an α-In2Se3-type monolayer of AlInS2Se (S-Al-Se-In-S from the bottom), the polar form is the one with its fourfold metal below, in a form with the polarity reversed, on its own relaxed lattice | r2SCAN meta-GGA (remark: not checked against measurements) | total-energy difference E − E(polar): 131.51 meV per 5-atom cell
Ga$_{2}$Te$_{3}$ monolayer in the α-In$_{2}$Se$_{3}$ structural family, in a form with sixfold metals and the middle anion centred (AbCaB), on its own relaxed lattice | r2SCAN+rVV10 (remark: not checked against measurements; the gap closes away from the polar form, so it's sensitive to the k-mesh; the polar form is unstable) | total-energy difference E − E(polar): 336.81 meV per 5-atom cell
an α-In2Se3-type monolayer of Al2Se2Te (Se-Al-Se-Al-Te from the bottom), the polar form is the one with its fourfold metal below, lowest form kept from a search in a 1×1 cell, on the polar form's lattice, space group P3m1 | r2SCAN+rVV10 (remark: not checked against measurements; only roughly relaxed, and may have returned to the polar or another known form) | total-energy difference E − E(polar): 8.00 meV per 5-atom cell | absolute value of the vacuum-level step across it: 1.54 V | distance between the top and bottom atomic planes: 6.34 angstrom
α-In$_{2}$Se$_{3}$-type single layer of AlInSe$_{2}$Te whose five atomic planes run Se, Al, Te, In, Se from the bottom up, relative to the fourfold-metal-below polar form and on its lattice, a polar AbBaC stacking | r2SCAN meta-GGA (remark: not checked against measurements) | total-energy difference E − E(polar): -17.58 meV per 5-atom cell